## AlTiZrSc [P4/nmm], (100)-oriented surface, 4.2 Å thick film
r²SCAN+SOC results
electron work function: 3.26 eV

## MgCu2-type lanthanum dialuminide, $\mathrm{Cd_{Al}}$, 1 of 32 replaced
DFT-r2SCAN results
electronic density of states near the Fermi level (within about 0.4 eV): 0.516 states/eV per atom